DFT results

Q: What does PBEsol give for KCl2 [C2/m]?
A: The computed minimum direct band gap is 2.672 eV.

Q: What does r2SCAN give for a (10-10)-oriented surface of Rh2NiIn3 [P-3m1] (thickness t = 11.6 Å)?
A: The specific surface energy is 1.3 J/m^2.

Task: estimate the BEEF-vdW result for a (110) film of Pt3Ag7 (about 9 Å thick ({111} on the underlying cubic axes)).
Answer: work function 5.0 eV

Task: estimate the PBEsol result for Sc3AsTe [P21/m].
Answer: near-Fermi-level density of states (DOS, window half-width ≈ 0.4 eV) 0.829 states/eV per atom

Task: estimate the r2SCAN result for an Al_i[0] center in Sc12TiAl3 [P4/mmm] (relative to the pure elements, supercell of 32 atoms).
Answer: defect formation energy 1.1 eV

Task: estimate the AM05 result for a (110)-oriented surface of calcium pyrotantalate [C2/m] (thickness t = 16.3 Å).
Answer: electron affinity 2.2 eV

Task: estimate the HSE12 result for Ti2Pd3Au4 [C2/m].
Answer: volume per atom 16 Å³ per atom

Q: What does HSE06 give for TiNb2Cu [P4mm]?
A: The near-Fermi-level density of states (DOS, window half-width ≈ 0.4 eV) is 0.758 states/eV per atom.

Task: estimate the rVV10 result for a Cd_Ta center (site 2 of 2) in 4Hb-tantalum disulphide (on 1 of 12 sublattice sites).
Answer: near-Fermi-level density of states (DOS, window half-width ≈ 0.4 eV) 0.491 states/eV per atom

Task: estimate the LDA result for Ge2TeSe [P2/m] (remark: doubtful: it includes the strain energy of another functional's geometry).
Answer: enthalpy of mixing ΔH_mix from the R-3m end members GeTe and GeSe 7.339 meV/atom

Q: What does AM05 give for an O_C center in Zr3AlC2 MAX phase [P63/mmc] (with 25% oxygen)?
A: The near-Fermi-level density of states (DOS, window half-width ≈ 0.4 eV) is 0.386 states/eV per atom.

Task: estimate the HSE06 result for a Cd_Ca center in SrCaPI [R3m] (on 1 of 7 sublattice sites).
Answer: computed widest band gap in the vicinity of the Fermi level 2.365 eV and computed electronic gap between occupied and empty levels 2.365 eV

Q: What does r2SCAN give for Rb2Ba3Cu2Sb2S10 [C2/m]?
A: The a-axis length is 16.06 Å, the unit cell dimension b is 7.408 Å and the unit-cell parameter c is 9.308 Å.

Task: estimate the SG4 result for AISe [C2/m].
Answer: computed band gap Eg 0.0 eV
As measured, AgInSe2 (I-42d) has a band gap of 1.18 eV.

Q: What does HSEsol give for BaPdO3 [C2/m]?
A: The computed band gap Eg is 3.1 eV.

Q: What does vdW-DF-C09 give for Ag2HgGeSe4 [I-42m] (remark: doubtful: it includes the strain energy of another functional's geometry)?
A: The heat of formation is -0.1 eV atom⁻¹.

Q: What does HSE06 give for Pt2Al3 [P-3m1]?
A: The near-Fermi-level density of states (DOS, window half-width ≈ 0.2 eV) is 0.147 states/eV per atom.

Q: What does r2SCAN give for a Va_Ge[0] center (site 1 of 2) in Si4Ge3Sn [Pmm2] (periodic cell with 32 atoms) (remark: doubtful)?
A: The total spin magnetic moment of the cell is 0.369 Bohr magnetons and the largest local magnetic moment (spin contribution) is 0.185 Bohr magnetons.

Q: What does HSE06 give for a S_O center (site 1 of 2) in Ni2FeTaO6 [R3] (on 1 of 24 sublattice sites)?
A: The computed widest band gap in the vicinity of the Fermi level is 2.631 eV, the computed electronic gap between occupied and empty levels is 2.631 eV, the total spin magnetic moment of the cell is 20 Bohr magnetons and the largest local magnetic moment (spin contribution) is 4.113 Bohr magnetons.

Q: What does PBEsol give for the (100) surface of CuInSn [P4/nmm] (9.0 Å film) (remark: doubtful)?
A: The near-Fermi-level density of states (DOS, window half-width ≈ 0.2 eV) is 0.341 states/eV per atom.

Task: estimate the r²SCAN+rVV10 result for a (11-20)-oriented surface of potassium hexafluoroiridate(V) [R-3m] (thickness t = 3.8 Å).
Answer: net spin moment 0.2 μB/atom

Task: estimate the PBEsol+SOC result for a neutral Te vacancy in NpSbTe [P4/nmm] (24-atom cell).
Answer: near-Fermi-level density of states (DOS, window half-width ≈ 0.4 eV) 1.998 states/eV per atom, total spin magnetic moment of the cell 28.52 Bohr magnetons, largest local magnetic moment (spin contribution) 3.506 Bohr magnetons and maximum absolute local orbital moment 3.586 Bohr magnetons

Q: What does PBEsol give for the (110) surface of NaTaN2 [I-42d] (15.0 Å film)?
A: The specific surface energy is 1.9 J/m^2.

Task: estimate the HSE06 result for Cd3Zn2Se2Te3 [Imm2].
Answer: volume per atom 30 Å³ per atom

Q: What does r2SCAN give for a Va_B[0] center in Al3B2As5 [I-4m2] (periodic cell with 50 atoms)?
A: The average outward displacement of the defect's nearest neighbors is 0.057 Å and the maximum host-atom displacement Δr_max is 0.168 Å.

Q: What does rSCAN give for Sc3InSi4O14 [R-3m]?
A: The electron effective mass is 0.66 mₑ.

Q: What does r2SCAN give for a Ru_W[0] center in WRu5Si4 [P4/mmm] (relative to the pure elements, supercell of 40 atoms)?
A: The defect formation energy is 0.0 eV.

Task: estimate the r²SCAN+rVV10 result for a (001)-oriented surface of tin(IV) oxide [Fd-3m] (thickness t = 8.9 Å) (remark: doubtful: it includes the strain energy of another functional's geometry).
Answer: specific surface energy 1.2 J/m^2

Q: What does PBEsol give for the (001) surface of PdHg [P213] (7.8 Å film)?
A: The near-Fermi-level density of states (DOS, window half-width ≈ 0.2 eV) is 0.386 states/eV per atom.

Task: estimate the HSE06 result for MgY2AlN [P4/mmm].
Answer: near-Fermi-level density of states (DOS, window half-width ≈ 0.4 eV) 0.134 states/eV per atom

Task: estimate the optB86b-vdW result for chalcopyrite silver aluminum ditelluride (remark: doubtful: it includes the strain energy of another functional's geometry).
Answer: heat of formation -0.3 eV atom⁻¹

Task: estimate the r2SCAN result for a neutral N interstitial in KBaTa2O6 [Fm-3m] (30-atom cell, from the pure elements).
Answer: defect formation energy 3.2 eV